Calculated properties

GFN1-xTB (tight binding) gives MoSSe (P63mc) (+2.25% biaxial strain in the (0001) plane) (remark: doubtful: it relaxed to a cell whose proportions differ from the given one's by over 8%) a ΔE vs. the undeformed cell of 9.806 meV/atom and an average in-plane normal stress (+ tensile, − compressive) of 3.542 GPa. DFT (PBEsol) predicts that Al2NP (P3m1, No. 156) (under biaxial strain of -0.5% in the (0001) plane) has a ΔE vs. the undeformed cell of 0.588 meV/atom and an average in-plane normal stress (+ tensile, − compressive) of -1.170 GPa. PET-OMat-S (machine-learned potential) gives Y2SiWO8 (I-4) (+1% uniaxial strain along [001]) a ΔE vs. the undeformed cell of 0.641 meV/atom and a uniaxial normal stress (compression negative) of 1.732 GPa. GFN1-xTB (tight binding) gives a free-standing 2D crystal of W3S4Se2 (uniaxially strained by +3% along a shortest lattice vector) a ΔE vs. the undeformed cell of 8.577 meV/atom and an in-plane uniaxial stress (+ tensile, − compressive) of 2.913 N/m. DFT (PBEsol) gives wurtzite InSb (P63mc) (+0.75% uniaxial strain along [1-100]) a ΔE vs. the undeformed cell of 0.280 meV/atom and a uniaxial normal stress (compression negative) of 0.388 GPa. Stillinger-Weber (force field) gives wurtzite ZnSe (P63mc) (+2% biaxial strain in the (0001) plane) a ΔE vs. the undeformed cell of 6.589 meV/atom and an average in-plane normal stress (+ tensile, − compressive) of 2.382 GPa. GFN1-xTB (tight binding) predicts that a free-standing 2D crystal of WMoS4 (under an in-plane biaxial strain of +1%) has a ΔE vs. the undeformed cell of 2.296 meV/atom and an average in-plane stress σ_2D (+ tensile, − compressive) of 1.184 N/m. PET-OMat-S (machine-learned potential) gives Sc6HgAlC2 (P4/mmm, No. 123) (under biaxial strain of -2.25% in the (001) plane) a ΔE vs. the undeformed cell of 13.22 meV/atom and an average in-plane normal stress (+ tensile, − compressive) of -5.309 GPa. MACE-MPA-0+D3(BJ) (machine-learned potential) predicts that MgTiO3 (C2/m) (+1% biaxial strain in the (001) plane) has a ΔE vs. the undeformed cell of 1.894 meV/atom and an average in-plane normal stress (+ tensile, − compressive) of 2.725 GPa. SevenNet-0 (machine-learned potential) predicts that AgCuAs2S2 (Pmn21, No. 31) (under biaxial strain of -1% in the (010) plane) has a ΔE vs. the undeformed cell of 0.733 meV/atom and an average in-plane normal stress (+ tensile, − compressive) of -0.524 GPa. PET-OMAD-S+D3(BJ) (machine-learned potential) gives kesterite Cu2ZnSnSe4 (I-4) (-0.75% biaxial strain in the (001) plane) a ΔE vs. the undeformed cell of 0.509 meV/atom and an average in-plane normal stress (+ tensile, − compressive) of -0.490 GPa. PET-OMAD-S (machine-learned potential) predicts that TaWAs2 (Pmm2) (-0.5% uniaxial strain along [001]) has a ΔE vs. the undeformed cell of 0.197 meV/atom and a uniaxial normal stress (compression negative) of -0.805 GPa.